{"formula": "W2TeS3", "sg": "P-6m2, no. 187", "xc": "r2SCAN+rVV10", "Fermi-level density of states g(EF) in the presence of SOC [per eV per atom]": 0.02}
{"formula": "Mg4IrCu3 intermetallic", "sg": "P4/mmm, no. 123", "xc": "r²SCAN", "Fermi-level density of states g(EF) in the presence of SOC [per eV per atom]": 0.37, "cohesive energy with SOC [eV atom⁻¹]": 3.26}
{"formula": "lead yttrium tantalum oxide Pb2YTaO6", "sg": "C2/m, no. 12", "xc": "r2SCAN shifted to the HSE06 gap + spin-orbit coupling", "absorption threshold for vertical transitions at α = 1 μm⁻¹ [eV]": 3.03, "theoretical onset energy in excess of the band gap Eg [eV]": 0.27, "absorption threshold for vertical transitions at α = 10 μm⁻¹ [eV]": 4.00, "α at 589 nm (direct transitions only) [per μm]": 0.00, "maximum theoretical PV efficiency for a 0.5-micrometer-thick absorber (direct absorption only) [%]": 3.9}
{"formula": "In4GaSn2", "sg": "R-3m", "xc": "r²SCAN", "In 5s partial density of states at the Fermi level per eV per In atom": 0.11, "In 5p partial density of states at the Fermi level per eV per In atom": 0.30, "Ga 4s partial density of states at the Fermi level per eV per Ga atom": 0.065, "Ga 4p partial density of states at the Fermi level per eV per Ga atom": 0.45, "Sn 5s partial density of states at the Fermi level per eV per Sn atom": 0.068, "Sn 5p partial density of states at the Fermi level per eV per Sn atom": 0.41}
{"formula": "strontium tungsten molybdenum oxide Sr2WMoO6", "sg": "P21/c, no. 14", "xc": "HSE06", "theoretical band-gap energy [eV]": 1.1}
{"formula": "Cu4Zn2Ga3 intermetallic", "sg": "C2/m, no. 12", "xc": "r²SCAN", "R(450 nm) [%]": 62, "R(550 nm) [%]": 66, "R(633 nm) [%]": 68, "R(650 nm) [%]": 69}
{"formula": "KNpSn2Cl8", "sg": "P-1", "xc": "r2SCAN+rVV10", "volume [Å³/atom]": 31}
{"formula": "SmBS3", "sg": "Pna21, no. 33", "xc": "r²SCAN", "zz component of the B electric-field-gradient tensor in its principal axis system [×10²¹ V/m²]": 2.56, "EFG asymmetry parameter η at the B site": 0.09, "B quadrupolar coupling constant CQ (absolute value) [MHz]": 2.51, "highest NQR transition frequency for B [MHz]": 1.26}
{"formula": "strontium bismuth copper sulfide SrBi3CuS6", "sg": "Pmc21, no. 26", "xc": "r²SCAN", "electron effective mass m* [m0]": 0.44}
{"formula": "Ca2CrVO7", "sg": "Cm", "xc": "r2SCAN+U", "zz component of the Ca electric-field-gradient tensor in its principal axis system [×10²¹ V/m²]": 2.52, "EFG asymmetry parameter η at the Ca site": 0.85, "Ca quadrupolar coupling constant CQ (absolute value) [MHz]": 2.49, "highest NQR transition frequency for Ca [MHz]": 0.492, "zz component of the Cr electric-field-gradient tensor in its principal axis system [×10²¹ V/m²]": 7.85, "EFG asymmetry parameter η at the Cr site": 0.58}
{"formula": "Nb6GaSb", "sg": "Pm-3", "xc": "r²SCAN", "E_form [eV atom⁻¹]": -0.3}
{"formula": "TiNbMn2 intermetallic", "sg": "P4/mmm, no. 123", "xc": "r²SCAN", "Nb quadrupolar coupling constant CQ (absolute value) [MHz]": 2.25, "highest NQR transition frequency for Nb [MHz]": 0.376, "zz component of the Mn electric-field-gradient tensor in its principal axis system [×10²¹ V/m²]": -0.15, "EFG asymmetry parameter η at the Mn site": 0.00, "Mn quadrupolar coupling constant CQ (absolute value) [MHz]": 1.22, "highest NQR transition frequency for Mn [MHz]": 0.367}
{"formula": "tin tungsten fluoride Sn2WF8", "sg": "C2/m, no. 12", "xc": "r2SCAN+U+rVV10", "fully spin-polarised energy range at the top of the valence band [eV]": 0.75, "opposite-spin conduction band edge above the CBM [eV]": 0.91}
{"formula": "Fe4O4(AsO4)3", "sg": "P-43m, no. 215", "xc": "HSE06", "theoretical direct gap Eg^dir [eV]": 1.58}
{"formula": "barium rhodium platinum germanide Ba2RhPt3Ge4", "sg": "P-4m2, no. 115", "xc": "r²SCAN", "density of electronic states at εF [per eV per atom]": 0.57}
{"formula": "Cs2TlLaF6", "sg": "P21/c", "xc": "r²SCAN", "La 5d electron count per atom (filled states)": 1.0, "La 5d-band center vs. VBM (occupied states) [eV]": -2.80, "La 4f electron count per atom (filled states)": 0.2, "La 4f-band center vs. VBM (occupied states) [eV]": -2.11, "F 2p electron count per atom (filled states)": 5.6, "F 2p-band center vs. VBM (occupied states) [eV]": -2.26}
{"formula": "Ba6RhPtAu intermetallic", "sg": "P-31c, no. 163", "xc": "r²SCAN", "remark": "metallic, and in good metals electrons carry most of the heat", "Pugh ratio (K/G)": 2.21, "longitudinal sound velocity [km s⁻¹]": 2.44, "transverse acoustic velocity [km s⁻¹]": 1.30, "average sound velocity [km s⁻¹]": 1.45, "TD [K]": 122, "minimum lattice thermal conductivity κ_min [W/(m·K)]": 0.22}
{"formula": "strontium protactinium oxide Sr6PaO8", "sg": "Fm-3m, no. 225", "xc": "r²SCAN", "net magnetic moment μ [μB/atom]": 0.0}
{"formula": "zirconium palladium phosphide Zr3Pd4P4", "sg": "Pm, no. 6", "xc": "r²SCAN", "mean Bader atomic volume of zirconium [Å^3]": 13.3, "mean Bader atomic volume of palladium [Å^3]": 17.5, "mean Bader atomic volume of phosphorus [Å^3]": 19.0}
{"formula": "C10H12BrNO3", "sg": "P21", "xc": "r2SCAN+rVV10 shifted to the HSE06 gap", "nb(589 nm)": 1.58, "refractive index at 589 nm at 29° to the c axis": 1.74, "refractive index at 589 nm in a direction 36° from the a axis": 1.87}
{"formula": "KNa4CuO2Te", "sg": "P4/mmm", "xc": "r²SCAN", "E_hull [meV atom⁻¹]": 29, "cohesion energy [eV atom⁻¹]": 3.09, "ρ [g cm⁻³]": 2.94, "ΔEf with SOC [eV atom⁻¹]": -1.202}
{"formula": "Li6NBr3", "sg": "Ibca, no. 73", "xc": "r2SCAN + spin-orbit coupling", "spin splitting of the valence band [meV]": 0.00, "spin-splitting coefficient αVB [eV Å]": 0.00, "SOC-induced conduction-band spin splitting [meV]": 0.00, "linear spin-splitting coefficient of the conduction band [eV Å]": 0.00}
{"formula": "indium ruthenium oxide InRuO4", "sg": "P2/c, no. 13", "xc": "r²SCAN", "electron effective mass m* [m0]": 2.90}
{"formula": "K4ZnP2S8", "sg": "P-1", "xc": "HSE06", "theoretical band-gap energy [eV]": 3.5}
{"formula": "potassium silver phosphide K2AgP", "sg": "Cmcm, no. 63", "xc": "r2SCAN+rVV10", "E_form [eV atom⁻¹]": -0.4}
{"formula": "copper platinum selenide CuPt2Se4", "sg": "P2/m, no. 10", "xc": "HSE06", "theoretical band-gap energy [eV]": 0.4}
{"formula": "Nb5VMo4 intermetallic", "sg": "P4/mmm, no. 123", "xc": "r²SCAN", "Nb 4d partial density of states at the Fermi level per eV per Nb atom": 0.56, "V 3d partial density of states at the Fermi level per eV per V atom": 1.19, "Mo 4d partial density of states at the Fermi level per eV per Mo atom": 0.60}
{"formula": "scandium vanadium fluoride ScVF7", "sg": "Cmcm, no. 63", "xc": "r2SCAN+U", "largest local spin moment inside an integration sphere [μB]": 0.75}
{"formula": "Bi2AlCrO6", "sg": "R3", "xc": "r2SCAN+U", "B0 [GPa]": 137}
{"formula": "tantalum niobium boride Ta11Nb4B20", "sg": "Immm, no. 71", "xc": "r²SCAN", "perceptual lightness L*": 76, "color coordinate a*": 3, "color parameter b*": 1, "CIELAB chroma": 3}
{"formula": "sodium indium vanadium fluoride Na2InVF8", "sg": "Cmmm, no. 65", "xc": "r2SCAN+U", "E_hull [meV atom⁻¹]": 20, "ρ [g cm⁻³]": 3.72}
{"formula": "Nb2W2Mo3 intermetallic", "sg": "C2/m, no. 12", "xc": "r²SCAN", "B0 [GPa]": 256}